First-principles data

* Ni3Si [Pm-3m], P(i), most stable site, P taken from PH3 with release of H2: PBEsol on rescaled r²SCAN geometries (remark: not checked against measurements; the small cell strains the interstitial, raising its energy) energy of solution ΔE_sol (ZPE not included) 2.74 eV, solution energy with zero-point vibrational energy (ZPVE) evaluated at the r2SCAN level 2.58 eV
* α-cristobalite SiO2 (101) slab, Si-CH3 coverage 4.9 nm⁻², etch step (*O)3Si(CH3) + HCl(g) → (*O)2SiCl(CH3) + *OH (HCl breaking the Si-O back bond), 1.63 nm² cell: r²SCAN+rVV10 (remark: charges from the smooth valence density) combined Bader charge at the saddle point of the atoms originally in the gas phase -0.09 e, Bader charge summed over all atoms from the incoming gas in the adsorbed-product configuration -0.07 e
* aqueous cleavage of the Si-O bond in Si(OH)3-OH by H2O with help from H2SO4, 3 further explicit waters, etchant at 1 mol/L, its parts already together, associative path: ωB97M-V/SMD//B3LYP-D4 (remark: this method missed its lab check) Gibbs free energy barrier at 25 °C (largest rise from the reactants or any preceding minimum) 60.5 kJ/mol, log10 of the reaction rate per bond in 1/s from the Eyring equation at 25 °C with the preassociated etchant complex at 1 M 2.2
* amorphous SiOₓ with x = 1.5 (modelled as Si44O66), reaction Si-O + HCl → Si-Cl + H-O of one molecule with one Si-O bond, at one 1.66 Å bond picked for a low transition state, with the attacked Si bonded to 2 O and 2 Si, and the leaving O to 2 Si at an angle of 145° to the bond, in the product: r²SCAN+rVV10 (remark: the glass is a bond-switching model) Si(attacked)–O(leaving) distance 2.92 angstrom, Si(attacked)–Cl(molecule) distance 2.12 angstrom, distance of the transferred hydrogen atom from the molecule's chlorine atom 2.55 angstrom, interatomic distance between the departing O and the migrating H 0.97 angstrom
* diamond-cubic Ge [Fd-3m], N on Ge's site next to interstitial O, at the measured lattice, charge 0, spin 1/2, about C1 symmetry, nucleus: Ge with 4 Ge at 2.45 Å, 4.03 Å from the atom with the most spin, the higher in isotropic coupling's size of 2 such: HSE (remark: the isotropic part lacks core polarization) smallest-magnitude principal value of the ⁷³Ge hyperfine tensor -13.2 MHz, ⁷³Ge A-tensor principal component (second largest in magnitude) -13.7 MHz, ⁷³Ge A-tensor eigenvalue of largest magnitude -19.1 MHz
* alpha-quartz GeO2, H(i)–Al(Ge) center, in its lowest form at each charge: HSE (remark: the supercell may bias an open shell's anisotropy; not checked against measurements) hydrostatic strain-induced shift in formation energy for charge state q = +1 at ΔV/V = -1.5%, with EF at the valence band maximum 9 meV, hydrostatic strain-induced shift in formation energy for charge state q = +1 at ΔV/V = +1.5%, with EF at the valence band maximum -10 meV, ΔE_form (-2% biaxial strain, (001) plane, q = +1, EF at VBM) 7 meV, ΔE_form (+2% biaxial strain, (001) plane, q = +1, EF at VBM) 0 meV, formation energy at -1% strain under [100] uniaxial stress relative to the unstrained crystal, charge state +1, energetically most favourable orientation, Fermi level at the valence band maximum -12 meV, formation energy at +1% strain under [100] uniaxial stress relative to the unstrained crystal, charge state +1, energetically most favourable orientation, Fermi level at the valence band maximum -17 meV
* amorphous In-Ga oxide (In:Ga = 3:1), O atom (neighbours In at 2.08 Å (which has 4 O), In at 2.09 Å (4 O), In at 2.18 Å (6 O); 2.89 Å from the defect) at an O vacancy with one H 3.4 Å away (charge 0; as H on metal; the missing O was bonded to 2 In and 1 Ga; the metals nearest to the vacant site are In at 2.0 Å, In at 2.1 Å, In at 3.4 Å, In at 3.5 Å and In at 3.7 Å): r²SCAN (remark: not checked against measurements; a learned potential made the glass; this form is never the stable one in HSE06) Fermi contact coupling A_iso of ¹⁷O -98.0 MHz, ¹⁷O hyperfine tensor eigenvalue closest to zero -72.0 MHz, ¹⁷O hyperfine principal value (intermediate in magnitude) -73.0 MHz, largest-magnitude principal component of the oxygen-17 hyperfine interaction -148 MHz
* SiO2/Si(001) (model 3), Si dangling bond (backed by three Si, a centre of the Pb family) with Al in place of the Si near the interface, 0.9 Å into the Si from interface 1: r²SCAN (remark: one site in one model; not checked against measurements) passivation reaction energy (negative if exothermic) exchanging atoms with fcc Al and Si (Fermi level at mid-gap of Si) 0.14 eV
* cubic Y2O3 [Ia-3], Co(Y), charge -2, spin 1, on the Y site with 6 O at a mean 2.28 Å, about C1 symmetry, nucleus: O with 4 Y at 2.24 to 2.30 Å, 3.74 Å from the atom with the most spin: DD-PBE0 on HSE06 geometries isotropic ¹⁷O hyperfine constant A_iso 3.38 MHz, uniaxial hyperfine constant b of the oxygen-17 nucleus (A∥ = a + 2b) 0.56 MHz, ¹⁷O quadrupolar coupling constant CQ -0.76 MHz, net spin within the atom's Voronoi cell -0.026 electrons
* IrCl(CO)3* → IrCl(CO)2* + CO* on NH-precovered Ir(111) (5.8 NH/nm²), 1.03 nm² cell: harmonic transition-state theory on rev-vdW-DF2 (remark: this method missed its lab check on clean surfaces' barriers; a bond is so stretched that an adsorbate may be little more than its pieces; the layer rearranges into a higher form than its reference, and a lower one may exist; may be too fast, as any rise to the separated fragments isn't counted) log10(kf/s⁻¹) at 200 °C 8.8, log10(kf/s⁻¹) at 300 °C 9.3, log10(kf/s⁻¹) at 400 °C 9.7
* Si substitution for Hf at the (-111) twin boundary in m-HfO2, substituting on the most open Hf site, charge 0, one solute atom per 1.32 nm²: r²SCAN (remark: not checked against measurements) energy of the segregated solute minus that of the solute on a substitutional site in bulk HfO2 -1.02 eV
* dissociation of adsorbed RuOF4 into adsorbed RuF4 and O on Si-precovered Ru(0001) (11.8 Si atoms per nm²), 1.02 nm² cell: rev-vdW-DF2 (remark: this method missed its lab check on clean surfaces' barriers; the layer has a lower arrangement that the search missed; the surface itself rearranges; no saddle was found on the path; further bonds break past the saddle) barrier along the proposed path, relative to the gas-phase reactant -6.94 eV, shift in the gas-referenced energy maximum of the proposed path relative to the clean surface -2.40 eV
* p(2×1)-O/Mo(110) (0.5 ML, threefold hollow), C atom (in C4H9O; bonded to O and 3 C) of reacted Hf(OtBu)4 (split into C12H27HfO3 (on O) and C4H9O (on Mo)), coverage 0.55 per nm²: RPBE ΔSCF on r²SCAN+rVV10 geometries (remark: its lab check passed, but had no case like this; other products may be lower) C 1s binding energy (referenced to the Fermi level, calibrated to one measured line) 286.02 eV
* amorphous indium gallium zinc oxide with an atomic ratio of In:Ga:Zn = 3:1:1, In atom (neighbours O at 2.10, 2.14, 2.17, 2.19, 2.35 and 2.43 Å; nearest metal Ga at 2.87 Å; 2.62 Å from the defect) at interstitial H (charge +1; as a hydroxyl; nearest metals Zn at 2.3 Å, In at 2.6 Å, In at 2.6 Å, In at 2.6 Å and In at 3.0 Å): HSE06 ΔSCF on r²SCAN geometries (remark: not checked against measurements; a learned potential made the glass; the structure isn't a minimum in HSE06; includes a lasting rearrangement of the glass; without the cell's charged background, about 0.2 eV higher per unit of positive charge) In 3d chemical shift in binding energy, referenced to the average of all In sites in the defect-free film 0.72 eV
* amorphous gallium-zinc oxide (1:1 Ga:Zn), Ga atom (bonded to 4 O; 3.64 Å from the defect) at interstitial H (charge -1; as H on metal; nearest metals Zn at 1.6 Å, Zn at 1.7 Å, Ga at 2.8 Å, Ga at 3.3 Å and Zn at 3.4 Å): r²SCAN (remark: not checked against measurements; a learned potential made the glass; usually not the lowest form at this charge; includes a lasting rearrangement of the glass; without the cell's charged background, about 0.2 eV higher per unit of positive charge; with the core hole its sign may differ) initial-state Ga 1s core-level shift (CLS) from the mean Ga binding energy in the defect-free film 0.03 eV, Ga 1s BE shift (initial state only, same atom, defective minus pristine) 0.06 eV
* amorphous In-Zn oxide (In:Zn = 1:2), O atom (neighbours Zn at 1.89 Å (which has 4 O), In at 2.06 Å (6 O), In at 2.09 Å (6 O)), defect-free, quenched sample 5, 1 eV broadening, energy scale calibrated to ZnO's measured peak: r²SCAN with a full core hole (remark: not checked against measurements; a learned potential made the glass) σ_peak (O K-edge absorption, 1st of 3 peaks) 0.80 Mb, absolute height of the 2nd of 3 peaks in the oxygen K-edge absorption spectrum 0.88 Mb, absolute height of the 3rd of 3 oxygen K-edge absorption peaks 0.40 Mb